Simulation summary

With HSE06@PBE, we obtain for a (11-20) slab of SnGeSeTe in R3m (6.3 Å film) an electron affinity of 4.00 eV. With r²SCAN, we obtain for the (010) surface of Ge5STe4 in Cm (8.1 Å film) an electron affinity of 3.99 eV.